DFT results

According to r²SCAN+rVV10, CsRbCu4F12 (Pmn21) has a modulus of rigidity (G) of 29 GPa and a Young's modulus of 70 GPa.